Relaxed structures from a DFT study of a Ga vacancy near the interface of SiO2 on GaN(1-100)

They can include metastable forms and reference structures, such as a clean host or a free molecule. Learned potentials proposed many of the starting structures, and made any amorphous part.

A periodic cell (Ga79H4N80O70Si35, charge +1, net moment 2 μB), relaxed in r2SCAN:
268
Lattice="12.7344 0 0 0 10.3688 0 -0.7418 0.9081 25.2844" pbc="T T T"
N 10.899 4.705 0.411
Ga 10.916 2.732 0.593
N 4.583 4.847 0.621
Ga 10.946 7.94 0.647
Ga 1.402 8.045 0.596
N 10.861 9.892 0.649
N 1.474 10.034 0.595
Ga 1.422 2.799 0.663
N 7.717 4.613 0.696
N 1.409 4.752 0.654
Ga 7.744 8.025 0.725
Ga 4.603 2.889 0.791
Ga 4.552 8.068 0.806
N 4.63 10.019 0.83
Ga 7.74 2.705 0.948
N 7.707 9.986 0.912
Ga 12.533 0.239 1.492
Ga 9.344 5.359 1.534
Ga 12.494 5.426 1.451
N 12.533 2.19 1.555
Ga 2.976 5.483 1.587
N 9.35 7.31 1.623
N 12.559 7.375 1.582
Ga 9.363 0.215 1.73
Ga 2.991 0.286 1.688
N 2.993 2.237 1.675
N 9.415 2.159 1.736
Ga 6.174 5.426 1.65
N 2.926 7.424 1.674
N 6.165 7.373 1.688
Ga 6.151 0.272 1.84
N 6.119 2.209 1.832
N 12.521 4.789 3.333
Ga 12.55 2.836 3.396
N 2.978 4.813 3.43
N 9.344 4.78 3.413
Ga 12.544 8.002 3.416
N 12.54 9.961 3.372
Ga 9.359 2.841 3.544
Ga 2.978 2.858 3.493
N 6.156 4.804 3.494
Ga 2.945 8.028 3.5
Ga 6.16 8.004 3.53
Ga 9.354 7.968 3.468
N 9.354 9.92 3.531
N 2.972 9.984 3.499
Ga 6.151 2.856 3.606
N 6.153 9.951 3.616
N 10.979 2.116 4.231
Ga 1.359 5.433 4.334
Ga 10.955 5.403 4.312
Ga 1.356 0.248 4.368
Ga 10.975 0.199 4.392
N 1.373 2.204 4.369
N 7.772 2.186 4.45
Ga 4.549 5.445 4.399
Ga 7.77 5.426 4.391
N 1.362 7.38 4.414
N 4.543 7.39 4.427
N 7.765 7.367 4.422
N 10.964 7.365 4.378
Ga 7.777 0.227 4.457
Ga 4.541 0.25 4.458
N 4.542 2.203 4.457
Ga 1.343 2.847 6.194
N 1.37 4.794 6.186
N 4.557 4.797 6.239
N 7.753 4.786 6.232
N 10.937 4.978 6.191
Ga 10.956 7.977 6.237
N 10.95 9.941 6.226
N 1.365 9.967 6.212
Ga 4.547 2.846 6.271
Ga 7.765 2.843 6.261
Ga 1.371 8.015 6.25
Ga 4.545 8.019 6.271
Ga 7.758 8.004 6.263
N 4.544 9.969 6.28
N 7.759 9.951 6.28
N 2.943 2.197 7.142
Ga 2.951 5.432 7.138
N -0.104 2.14 7.222
N 6.152 2.196 7.165
Ga -0.198 5.408 7.159
Ga 6.159 5.426 7.155
Ga 9.338 5.397 7.171
N -0.191 7.374 7.213
N 2.953 7.384 7.205
N 6.146 7.376 7.172
N 9.359 7.364 7.166
Ga 2.938 10.615 7.157
Ga 6.154 10.61 7.16
Ga 9.378 10.591 7.156
Ga 12.513 10.6 7.15
N 9.2 2.126 7.291
Ga -0.258 2.844 8.983
Ga 2.947 2.837 8.964
Ga 6.167 2.838 8.996
N -0.225 4.792 9.002
N 2.948 4.793 8.973
N 6.166 4.79 8.997
N 9.348 4.783 9.015
Ga 6.142 8.011 9.011
Ga 9.368 8.006 8.998
N -0.212 9.954 9.001
N 2.95 9.969 8.998
N 6.144 9.963 8.989
N 9.354 9.957 8.998
Ga 9.347 2.842 9.054
Ga -0.185 8.008 9.065
Ga 2.951 8.021 9.061
N 1.359 2.177 9.867
N 4.556 2.184 9.865
Ga 4.553 5.436 9.877
Ga 7.76 5.402 9.95
Ga 1.366 5.45 9.916
N 7.758 7.354 9.87
Ga 1.367 10.588 9.927
Ga 4.55 10.599 9.895
Ga 7.743 10.623 9.877
Ga 10.939 10.604 9.918
N 7.73 2.209 9.975
N 10.927 2.194 9.964
Ga 10.927 5.412 9.962
N 4.547 7.388 9.982
N 10.95 7.362 9.961
N 1.398 7.396 10.088
Ga 1.36 2.87 11.643
Ga 4.553 2.846 11.666
N 1.355 4.827 11.727
N 4.555 4.799 11.683
Ga 7.769 8.028 11.656
N 10.944 9.947 11.736
N 4.533 9.95 11.729
N 7.72 9.974 11.676
Ga 7.709 2.833 11.834
Ga 10.933 2.847 11.797
N 7.78 4.774 11.811
N 10.903 4.792 11.813
Ga 4.572 8.009 11.849
Ga 10.951 7.998 11.784
N 1.383 9.925 11.774
Ga 1.403 7.995 12.024
N 2.944 2.214 12.521
N -0.169 2.14 12.621
N 6.241 7.33 12.623
Ga 9.321 10.581 12.604
N 6.08 2.136 12.728
N 9.331 2.144 12.661
Ga 2.977 5.404 12.661
Ga 6.14 5.373 12.666
N 9.314 7.419 12.661
Ga -0.219 10.545 12.706
Ga 6.145 10.547 12.671
Ga 2.963 10.626 12.66
Ga -0.222 5.363 12.768
Ga 9.339 5.439 12.822
N -0.248 7.317 12.918
N 3.092 7.364 13.105
H 9.36 2.412 13.648
Si 2.886 2.852 14.174
O 2.877 4.436 14.161
O 5.96 4.402 14.193
O 6.079 9.54 14.192
O 9.146 9.776 14.199
H 2.941 10.229 14.174
Si 0.031 2.746 14.258
Si 5.746 2.826 14.34
O -0.176 4.33 14.266
Si 6.364 7.968 14.27
Si 9.21 8.18 14.27
O -0.204 9.61 14.276
Si 12.15 8.073 14.528
O 9.489 5.04 14.592
O 1.505 2.266 14.782
O 4.26 2.325 14.822
Si 3.613 7.48 14.885
O 7.82 7.599 14.902
O 5.194 7.094 14.967
O 10.603 7.764 14.951
O 11.638 1.915 15.059
O 6.664 2.139 15.437
O 3.64 8.947 15.646
O 2.831 6.451 15.843
O 0.163 7.378 15.769
Si 9.37 4.714 16.166
O 7.905 4.131 16.483
Si 11.371 2.293 16.609
O 10.395 3.548 16.613
Si 7.279 2.701 16.82
O 8.26 1.479 17.131
O 9.608 5.885 17.25
O 0.051 2.714 17.253
Si 3.882 9.199 17.268
O 10.786 1.036 17.43
Si 0.09 7.602 17.39
Si 2.78 6.43 17.481
O 0.385 9.185 17.566
O 2.776 10.322 17.634
O 3.634 7.735 17.93
O 1.245 6.61 17.951
O 5.276 9.663 17.974
O 6.314 2.967 18.069
Si 9.36 1.076 18.202
O 3.421 5.117 18.163
O 11.473 7.305 18.199
Si 1.425 10.007 18.478
Si 10.114 6.544 18.632
Si 0.432 2.52 18.812
O 9.03 10.018 18.797
O 0.813 0.981 19.084
O 1.638 3.49 19.126
O 8.931 7.507 19.155
O 9.393 2.235 19.336
Si 3.108 4.031 19.339
O 4.148 2.806 19.35
Si 5.734 2.569 19.513
Si 5.624 9.861 19.58
O 11.931 2.95 19.737
O 1.828 9.007 19.656
O 6.047 1.028 19.835
Si 8.545 8.903 19.843
O 10.438 5.597 19.931
O 6.927 8.986 20.028
Si 10.59 2.393 20.422
O 4.302 9.569 20.493
O 6.365 3.435 20.738
O 3.164 4.664 20.816
Si 2.911 8.774 20.811
O 10.902 0.909 20.949
O 3.307 7.228 20.866
O 8.168 5.328 21.162
O 5.495 5.858 21.222
O 9.41 9.107 21.219
Si 9.769 5.075 21.321
O 10.092 3.493 21.49
Si 6.688 4.8 21.537
Si 3.893 5.901 21.511
O 12.055 8.978 21.773
Si 10.713 9.91 21.787
O 2.065 9.135 22.131
O 10.353 5.765 22.705
Si 0.586 9.28 22.779
O 3.495 5.825 23.094
O 0.327 10.869 23.106
O 6.687 4.684 23.166
O 10.54 10.427 23.307
O 2.645 0.885 23.842
O 8.221 11.032 23.833
O 8.273 6.616 23.947
O 5.444 11.073 23.894
Si 9.882 6.469 24.093
O 5.645 6.847 24.138
O 0.556 8.422 24.149
Si 1.108 1.286 24.249
Si 6.902 5.859 24.246
Si 9.757 1.035 24.284
O 10.093 2.602 24.367
O 0.807 2.851 24.351
Si 4.049 6.644 24.358
O 10.445 7.93 24.367
Si 6.874 1.174 24.548
Si 4.042 1.304 24.498
O 4.095 2.9 24.539
O 3.485 8.123 24.519
H 7.063 8.73 24.488
O 6.981 2.747 24.67
H 0.702 6.003 24.973

A periodic cell (Ga79H4N80O70Si35, charge -1, net moment 2 μB), relaxed in r2SCAN:
268
Lattice="12.7344 0 0 0 10.3688 0 -0.7418 0.9081 25.2844" pbc="T T T"
N 10.901 4.715 0.407
Ga 10.914 2.741 0.603
N 4.584 4.851 0.625
Ga 1.401 8.053 0.607
N 10.859 9.902 0.648
N 1.476 10.043 0.591
Ga 1.423 2.808 0.669
N 7.719 4.619 0.694
N 1.41 4.76 0.653
Ga 10.938 7.945 0.653
Ga 7.747 8.025 0.695
Ga 4.608 2.892 0.804
Ga 4.561 8.07 0.809
N 4.634 10.025 0.824
N 7.71 9.995 0.905
Ga 7.743 2.71 0.961
Ga 12.532 0.248 1.503
Ga 12.495 5.433 1.466
N 12.535 2.199 1.551
Ga 9.346 5.369 1.554
Ga 2.976 5.488 1.596
N 9.347 7.317 1.617
N 12.559 7.384 1.574
Ga 9.358 0.223 1.741
Ga 2.996 0.291 1.693
N 2.994 2.242 1.672
N 9.417 2.168 1.738
Ga 6.179 5.434 1.663
N 2.929 7.431 1.669
N 6.168 7.377 1.684
Ga 6.158 0.274 1.845
N 6.12 2.214 1.836
N 12.521 4.797 3.329
Ga 12.55 2.85 3.4
N 2.98 4.815 3.427
N 9.351 4.783 3.413
Ga 12.537 8.007 3.42
N 12.542 9.967 3.366
Ga 2.981 2.861 3.497
N 6.157 4.803 3.493
Ga 2.947 8.03 3.505
Ga 6.168 8.002 3.531
Ga 9.355 7.967 3.467
N 9.35 9.922 3.526
N 2.972 9.987 3.494
Ga 9.358 2.847 3.562
Ga 6.157 2.854 3.62
N 6.152 9.95 3.609
N 10.984 2.101 4.204
Ga 1.356 5.435 4.338
Ga 10.968 0.184 4.406
Ga 1.355 0.25 4.371
N 1.372 2.208 4.362
Ga 4.553 5.445 4.405
Ga 7.778 5.418 4.404
Ga 10.959 5.407 4.371
N 1.364 7.382 4.407
N 4.545 7.39 4.422
N 7.766 7.36 4.418
N 10.965 7.383 4.359
Ga 4.545 0.248 4.463
Ga 7.776 0.224 4.468
N 4.539 2.203 4.453
N 7.772 2.182 4.452
Ga 1.353 2.856 6.188
N 1.376 4.796 6.182
N 4.559 4.795 6.236
N 7.759 4.771 6.23
N 10.96 4.903 6.173
Ga 10.951 7.952 6.236
N 10.94 9.926 6.227
N 1.366 9.964 6.204
Ga 4.55 2.842 6.274
Ga 7.809 2.812 6.295
Ga 1.37 8.011 6.252
Ga 4.551 8.016 6.271
Ga 7.766 7.994 6.266
N 7.75 9.934 6.272
N 4.541 9.965 6.275
N 2.939 2.195 7.137
Ga 2.951 5.43 7.135
Ga 6.176 5.412 7.15
Ga 9.399 5.354 7.128
Ga 12.493 5.397 7.123
Ga 12.501 10.568 7.147
N -0.062 2.111 7.236
N 6.137 2.191 7.159
N 9.355 7.348 7.164
N -0.18 7.378 7.213
N 2.957 7.381 7.201
N 6.145 7.364 7.169
Ga 2.938 10.609 7.156
Ga 6.158 10.608 7.159
Ga 9.357 10.623 7.167
N 9.236 2.114 7.268
Ga 2.945 2.829 8.96
Ga 6.168 2.822 8.988
Ga 9.336 2.811 8.993
Ga 12.466 2.844 8.985
N -0.225 4.788 8.991
N 2.949 4.788 8.97
N 6.164 4.779 8.994
N 9.348 4.768 9.002
Ga 6.144 8.008 9.003
Ga 9.365 7.994 8.98
N -0.215 9.948 8.996
N 9.351 9.937 9.006
N 2.946 9.966 8.989
N 6.141 9.957 8.985
Ga -0.185 8.002 9.054
Ga 2.951 8.02 9.055
N 1.354 2.174 9.861
N 4.551 2.178 9.863
Ga 1.36 5.445 9.901
Ga 4.555 5.431 9.869
Ga 7.77 5.388 9.927
Ga 10.919 5.398 9.941
N 7.756 7.341 9.866
Ga 1.364 10.578 9.927
Ga 4.546 10.588 9.9
Ga 7.742 10.622 9.869
Ga 10.933 10.597 9.906
N 7.72 2.203 9.986
N 10.921 2.186 9.957
N 10.951 7.35 9.956
N 4.545 7.383 9.981
N 1.4 7.39 10.085
Ga 1.365 2.864 11.634
Ga 7.767 8.025 11.64
Ga 4.543 2.837 11.657
N 1.353 4.827 11.719
N 4.554 4.796 11.679
N 10.942 9.944 11.732
N 4.523 9.953 11.727
N 7.713 9.969 11.678
Ga 7.703 2.826 11.821
Ga 10.925 2.839 11.778
N 7.779 4.77 11.805
N 10.9 4.787 11.807
Ga 4.57 8.018 11.84
Ga 10.949 7.997 11.765
N 1.377 9.928 11.759
Ga 1.403 8.007 12.006
N 2.94 2.223 12.523
N -0.172 2.141 12.619
Ga 2.975 5.406 12.65
N 6.243 7.328 12.616
Ga 9.316 10.575 12.592
N 6.073 2.133 12.732
N 9.327 2.139 12.659
Ga -0.224 5.362 12.747
Ga 6.14 5.37 12.651
N 9.315 7.415 12.654
Ga -0.211 10.539 12.691
Ga 6.127 10.54 12.662
Ga 2.952 10.609 12.714
Ga 9.336 5.433 12.804
N -0.248 7.316 12.911
N 3.097 7.362 13.115
H 9.36 2.408 13.644
Si 0.028 2.758 14.243
Si 2.883 2.86 14.163
O 2.874 4.447 14.159
O 5.976 4.406 14.19
O 6.086 9.535 14.195
O 9.161 9.771 14.197
H 2.877 10.281 14.192
Si 5.741 2.833 14.328
O -0.197 4.34 14.261
Si 6.369 7.963 14.257
Si 9.215 8.175 14.256
O -0.229 9.612 14.277
Si 12.146 8.07 14.51
O 9.464 5.035 14.591
O 1.497 2.298 14.791
O 4.258 2.353 14.835
Si 3.629 7.474 14.885
O 7.826 7.597 14.898
O 10.602 7.749 14.95
O 5.209 7.079 14.963
O 11.64 1.927 15.063
O 6.662 2.149 15.435
O 3.672 8.912 15.687
O 0.164 7.378 15.758
O 2.852 6.443 15.858
Si 9.357 4.72 16.16
O 7.897 4.141 16.515
Si 11.367 2.307 16.603
O 10.382 3.555 16.619
Si 7.265 2.706 16.817
O 8.248 1.487 17.143
O 9.604 5.891 17.249
O 0.038 2.731 17.266
Si 3.897 9.169 17.286
O 10.78 1.05 17.43
Si 0.098 7.595 17.372
Si 2.786 6.422 17.488
O 0.402 9.175 17.566
O 2.801 10.305 17.664
O 1.244 6.598 17.946
O 3.631 7.717 17.977
O 5.292 9.636 17.997
O 6.291 2.957 18.066
Si 9.357 1.093 18.204
O 3.418 5.104 18.176
O 11.481 7.304 18.191
Si 1.436 9.996 18.481
Si 10.118 6.551 18.624
Si 0.428 2.513 18.816
O 9.029 10.039 18.815
O 0.808 0.973 19.072
O 1.639 3.473 19.139
O 8.942 7.525 19.148
O 9.395 2.254 19.335
O 4.146 2.802 19.381
Si 3.104 4.026 19.354
Si 5.734 2.564 19.519
Si 5.629 9.853 19.596
O 1.822 9.007 19.675
O 6.046 1.024 19.844
O 11.938 2.947 19.756
O 10.436 5.607 19.929
Si 8.555 8.912 19.852
O 6.938 8.987 20.05
Si 10.586 2.402 20.429
O 4.307 9.561 20.509
O 6.38 3.434 20.732
O 3.146 4.665 20.827
Si 2.911 8.772 20.825
O 3.301 7.225 20.883
O 10.887 0.915 20.95
O 8.165 5.339 21.151
O 5.483 5.843 21.218
O 9.421 9.106 21.226
Si 9.767 5.092 21.324
O 10.088 3.507 21.489
Si 6.689 4.8 21.539
Si 3.884 5.896 21.528
O 12.062 8.995 21.774
Si 10.715 9.919 21.801
O 2.069 9.144 22.141
O 10.358 5.781 22.699
Si 0.589 9.296 22.79
O 3.481 5.82 23.104
O 0.334 10.886 23.103
O 6.693 4.678 23.16
O 10.544 10.444 23.312
O 2.649 0.901 23.835
O 8.224 11.059 23.822
O 8.273 6.598 23.925
O 5.446 11.096 23.885
Si 9.879 6.476 24.101
O 5.638 6.825 24.114
O 0.555 8.437 24.151
Si 9.756 1.05 24.295
Si 1.113 1.298 24.256
O 0.809 2.863 24.347
Si 6.902 5.852 24.251
O 10.099 2.616 24.365
Si 4.048 6.64 24.369
O 10.429 7.944 24.357
Si 4.046 1.317 24.503
O 4.089 2.914 24.54
O 3.493 8.124 24.514
H 7.043 8.741 24.469
Si 6.877 1.186 24.554
O 6.978 2.76 24.674
H 0.703 6.014 24.975

A periodic cell (Ga79H4N80O70Si35, charge +1), relaxed in r2SCAN:
268
Lattice="12.7344 0 0 0 10.3688 0 -0.7418 0.9081 25.2844" pbc="T T T"
N 10.902 4.701 0.454
Ga 1.393 8.048 0.613
N 1.457 10.041 0.632
Ga 10.913 2.736 0.656
N 1.381 4.744 0.729
N 4.572 4.846 0.66
Ga 10.935 7.935 0.663
Ga 7.745 8.019 0.699
N 10.857 9.889 0.672
Ga 1.391 2.796 0.761
Ga 4.601 2.895 0.834
N 7.733 4.601 0.75
Ga 4.556 8.063 0.805
N 4.629 10.02 0.842
N 7.714 9.991 0.935
Ga 7.766 2.704 1.051
Ga 12.516 0.24 1.527
Ga 12.465 5.427 1.513
Ga 9.357 5.362 1.583
Ga 2.969 5.488 1.613
N 9.345 7.308 1.647
N 12.551 7.376 1.609
Ga 2.991 0.281 1.707
N 2.989 2.232 1.715
N 12.489 2.192 1.686
Ga 6.177 5.433 1.666
N 2.923 7.428 1.68
N 6.166 7.375 1.694
Ga 9.363 0.212 1.756
Ga 6.153 0.266 1.854
N 6.116 2.204 1.871
N 9.459 2.16 1.858
N 12.472 4.784 3.425
Ga 12.534 8.014 3.433
N 12.516 9.983 3.406
Ga 12.496 2.837 3.527
Ga 2.97 2.86 3.524
N 2.964 4.814 3.459
N 6.16 4.806 3.518
N 9.386 4.775 3.497
Ga 2.944 8.027 3.506
Ga 6.157 8 3.528
Ga 9.347 7.973 3.473
N 2.965 9.983 3.516
Ga 6.145 2.858 3.635
N 6.148 9.947 3.628
N 9.358 9.932 3.556
Ga 9.402 2.835 3.657
Ga 1.354 0.244 4.379
Ga 10.961 0.178 4.443
N 1.354 2.198 4.395
Ga 1.347 5.44 4.354
Ga 4.548 5.449 4.412
Ga 7.775 5.431 4.404
N 1.356 7.386 4.419
N 4.54 7.391 4.43
N 7.763 7.369 4.428
N 10.958 7.388 4.391
Ga 4.539 0.247 4.468
Ga 7.767 0.224 4.462
N 4.534 2.201 4.476
N 7.776 2.18 4.463
Ga 10.95 5.456 4.46
N 10.949 2.161 4.784
Ga 1.274 2.847 6.195
N 1.289 4.788 6.2
N 4.555 4.795 6.249
N 7.831 4.781 6.242
Ga 10.956 7.978 6.237
N 10.95 9.883 6.229
N 1.353 9.983 6.22
N 10.951 2.637 6.253
Ga 4.546 2.845 6.279
Ga 7.853 2.839 6.251
Ga 1.368 8.021 6.252
Ga 4.543 8.02 6.27
Ga 7.756 8.012 6.26
N 4.542 9.976 6.286
N 7.769 9.969 6.285
N 9.653 2.156 7.008
N 12.213 2.161 6.986
N 2.884 2.206 7.124
N 6.22 2.205 7.142
Ga 2.922 5.431 7.134
Ga 6.185 5.424 7.148
Ga 9.465 5.444 7.097
Ga 12.391 5.448 7.078
Ga 9.406 10.554 7.133
Ga 12.482 10.554 7.137
N -0.199 7.388 7.203
N 2.945 7.381 7.192
N 6.15 7.373 7.158
N 9.362 7.383 7.155
Ga 2.934 10.614 7.162
Ga 6.157 10.611 7.161
Ga 2.938 2.841 8.948
Ga 12.426 2.843 8.906
N -0.263 4.786 8.918
N 9.38 4.776 8.931
Ga 6.174 2.844 8.97
Ga 9.412 2.839 8.951
N 2.94 4.793 8.955
N 6.173 4.792 8.976
Ga 6.14 8.013 9
Ga 9.37 8.016 8.986
N -0.219 9.967 8.975
N 2.945 9.97 8.982
N 6.144 9.964 8.974
N 9.357 9.975 8.972
Ga -0.186 8.015 9.055
Ga 2.947 8.024 9.051
N 1.306 2.181 9.769
N 4.56 2.184 9.821
N 7.767 7.353 9.842
N 7.787 2.212 9.862
N 10.928 2.189 9.928
Ga 4.552 5.442 9.854
Ga 7.78 5.403 9.896
Ga 10.924 5.415 9.94
Ga 1.344 5.452 9.865
N 10.948 7.364 9.944
Ga 1.363 10.579 9.918
Ga 4.545 10.589 9.893
Ga 7.742 10.62 9.853
Ga 10.941 10.6 9.911
N 4.544 7.389 9.963
N 1.388 7.393 10.062
Ga 4.545 2.842 11.629
Ga 1.342 2.864 11.581
N 4.554 4.798 11.649
Ga 7.771 8.03 11.632
N 7.721 9.979 11.649
N 1.336 4.825 11.67
N 1.373 9.931 11.737
N 10.941 9.947 11.717
N 4.525 9.956 11.707
Ga 7.726 2.832 11.762
Ga 10.934 2.848 11.77
N 7.794 4.772 11.752
N 10.898 4.793 11.78
Ga 4.566 8.021 11.836
Ga 10.953 7.998 11.774
Ga 1.404 8.009 12.01
N 2.926 2.223 12.454
N -0.175 2.14 12.587
N 9.33 2.143 12.617
Ga 2.969 5.412 12.614
Ga 6.146 5.374 12.616
N 6.246 7.328 12.587
N 9.314 7.417 12.639
Ga 6.13 10.541 12.643
Ga 9.318 10.578 12.586
N 6.099 2.138 12.667
Ga -0.221 5.366 12.735
Ga -0.209 10.541 12.688
Ga 2.952 10.612 12.696
Ga 9.335 5.438 12.802
N -0.249 7.317 12.898
N 3.087 7.363 13.087
H 9.342 2.428 13.6
Si 2.883 2.858 14.108
O 2.866 4.444 14.11
O 6.008 4.403 14.143
Si 0.031 2.753 14.225
O -0.193 4.335 14.23
Si 6.364 7.957 14.24
O 6.086 9.53 14.163
O 9.15 9.771 14.179
H 2.883 10.282 14.173
Si 5.766 2.832 14.286
Si 9.209 8.176 14.252
O -0.226 9.608 14.259
Si 12.147 8.07 14.514
O 9.469 5.034 14.573
O 1.507 2.286 14.741
O 4.271 2.345 14.74
O 5.2 7.065 14.921
Si 3.622 7.469 14.885
O 7.819 7.591 14.877
O 10.599 7.751 14.932
O 11.647 1.919 15.037
O 6.659 2.139 15.404
O 3.677 8.906 15.676
O 2.847 6.428 15.84
O 0.163 7.374 15.751
Si 9.357 4.708 16.151
O 7.898 4.118 16.474
Si 11.369 2.291 16.587
O 10.395 3.548 16.585
Si 7.257 2.691 16.801
O 8.231 1.468 17.132
O 9.588 5.872 17.248
O 0.043 2.7 17.251
Si 3.89 9.159 17.287
O 10.765 1.035 17.398
Si 0.092 7.578 17.376
Si 2.781 6.404 17.477
O 0.395 9.155 17.575
O 2.787 10.288 17.657
O 1.239 6.575 17.932
O 6.282 2.959 18.045
O 3.626 7.701 17.962
O 5.284 9.628 17.994
Si 9.35 1.081 18.19
O 3.416 5.087 18.157
O 11.471 7.279 18.179
Si 1.43 9.978 18.489
Si 10.106 6.537 18.624
Si 0.428 2.496 18.809
O 9.034 10.031 18.814
O 0.799 0.954 19.077
O 1.642 3.453 19.13
O 8.936 7.517 19.147
O 9.398 2.248 19.316
Si 3.101 4.023 19.35
O 4.155 2.812 19.399
Si 5.743 2.569 19.51
Si 5.63 9.858 19.592
O 11.934 2.939 19.74
O 1.827 8.989 19.682
O 6.059 1.028 19.826
O 10.428 5.604 19.937
Si 8.551 8.906 19.851
O 6.934 8.987 20.05
Si 10.582 2.4 20.417
O 4.305 9.583 20.509
O 6.401 3.434 20.724
O 3.125 4.692 20.813
Si 2.915 8.793 20.84
O 3.317 7.253 20.95
O 10.877 0.921 20.966
O 8.165 5.348 21.189
O 5.481 5.831 21.25
O 9.417 9.1 21.229
Si 9.765 5.084 21.332
O 10.083 3.498 21.488
Si 3.88 5.894 21.54
Si 6.691 4.79 21.552
O 12.061 9.008 21.79
Si 10.706 9.921 21.802
O 2.068 9.198 22.151
O 10.357 5.758 22.725
Si 0.587 9.318 22.797
O 3.491 5.787 23.126
O 0.312 10.902 23.141
O 6.695 4.652 23.182
O 10.532 10.432 23.327
O 8.224 11.072 23.847
O 2.626 0.943 23.88
O 5.452 11.131 23.919
O 8.275 6.576 23.985
Si 9.883 6.455 24.117
O 5.646 6.792 24.186
O 0.558 8.45 24.163
Si 9.761 1.047 24.308
Si 1.083 1.314 24.292
Si 6.908 5.811 24.281
O 10.116 2.61 24.429
O 0.742 2.87 24.435
Si 4.046 6.618 24.382
O 10.443 7.917 24.391
Si 4.04 1.335 24.523
O 3.494 8.105 24.524
H 7.059 8.738 24.475
Si 6.887 1.207 24.584
O 4.103 2.93 24.575
O 7.039 2.774 24.759
H 0.655 5.971 25.039
